Compound; Space group; System; Theory; Remark; Result
HfZrO₄; Pc; complex of aluminum on the hafnium site and tungsten on the hafnium site, polar orthorhombic phase, Hf and Zr in alternate (001) planes, charge -1, spin 1, about C1 symmetry, nucleus: O with 1 W at 2.09 Å, 2 Zr at 2.14 to 2.29 Å and 1 Hf at 2.25 Å, 2.09 Å from the atom with the most spin; PBEsol on HSE06 geometries; -; "isotropic ¹⁷O hyperfine coupling a 1.82 MHz; axial ¹⁷O hyperfine coupling b (A∥ = a + 2b) 1.87 MHz; net spin on the atom (in its Voronoi cell) 0.070 electrons"
α-Al₂O₃; -; iridium on the aluminum site, charge +3, spin 3/2, about C3 symmetry, nucleus: O with 4 Al at 1.84 to 2.03 Å, 3.49 Å from the atom with the most spin, mean of 3 alike; DFT-HSE06; -; "isotropic ¹⁷O hyperfine coupling a -1.39 MHz; axial ¹⁷O hyperfine coupling b (A∥ = a + 2b) -1.43 MHz; quadrupole coupling eQVzz/h of ¹⁷O 2.07 MHz; field-gradient asymmetry η 0.60; net spin on the atom (in its Voronoi cell) 0.020 electrons; net s spin on the atom (in its PAW sphere) 0.001 electrons"
α-quartz SiO2; P3221; B on Si's site next to S on O's site, charge +2, spin 1/2, about C1 symmetry, nucleus: O with 1 B at 1.33 Å and 1 Si at 1.65 Å, 2.96 Å from the atom with the most spin; DD-PBE0 on HSE06 geometries; -; "isotropic ¹⁷O hyperfine coupling a -8.46 MHz; axial ¹⁷O hyperfine coupling b (A∥ = a + 2b) -2.65 MHz; quadrupole coupling eQVzz/h of ¹⁷O -6.29 MHz; net spin on the atom (in its Voronoi cell) 0.020 electrons"
monoclinic HfO₂; P2₁/c; complex of nitrogen on the oxygen site and niobium on the hafnium site, charge -1, spin 1/2, on the O site with 4 Hf at a mean 2.20 Å, about C1 symmetry, nucleus: O with 2 Hf at 2.01 to 2.14 Å and 1 Nb at 2.05 Å, 2.05 Å from the atom with the most spin; DD-PBE0 on HSE06 geometries; -; "isotropic ¹⁷O hyperfine coupling a 2.77 MHz; axial ¹⁷O hyperfine coupling b (A∥ = a + 2b) -4.18 MHz; net spin on the atom (in its Voronoi cell) 0.037 electrons"
monoclinic ZrO₂; P2₁/c; complex of niobium on the zirconium site and yttrium on the zirconium site, charge -1, spin 1/2, about C1 symmetry, nucleus: O with 1 Zr at 2.01 Å, 1 Nb at 2.03 Å and 1 Y at 2.29 Å, 2.03 Å from the atom with the most spin; r2SCAN on HSE06 geometries; in a test radical the isotropic part was over 25% off the all-electron value; "isotropic ¹⁷O hyperfine coupling a 0.23 MHz; axial ¹⁷O hyperfine coupling b (A∥ = a + 2b) -3.56 MHz"
alpha-quartz GeO₂; -; complex of aluminum on the germanium site and phosphorus on the germanium site, charge +1, spin 1/2, about C1 symmetry, nucleus: O with 1 Al at 1.69 Å and 1 Ge at 1.72 Å, 2.73 Å from the atom with the most spin; DFT-HSE06; HSE06, which gave the structure, may spread the hole too far; "isotropic ¹⁷O hyperfine coupling a -2.95 MHz; axial ¹⁷O hyperfine coupling b (A∥ = a + 2b) -9.85 MHz; quadrupole coupling eQVzz/h of ¹⁷O -5.84 MHz; field-gradient asymmetry η 0.34; net spin on the atom (in its Voronoi cell) 0.056 electrons; net s spin on the atom (in its PAW sphere) 0.001 electrons"